Simulation summary

Compound & System & Method & Remark & Quadrupole coupling C_Q of ⁶⁷Zn [MHz] \\
\hline
amorphous InGaZnO₄ with a low mass density of 5.53 g cm⁻³ & Zn atom (bonded to 4 O; 3.69 Å from the defect) at an O vacancy (charge +2; the missing O was bonded to 2 In and 1 Ga; nearest metals In at 2.1 Å, In at 2.5 Å, Ga at 2.6 Å, Ga at 3.2 Å and Zn at 3.6 Å) & LAK on r²SCAN geometries & such values missed their lab check; a learned potential made the glass; includes a lasting rearrangement of the glass & 28.1 \\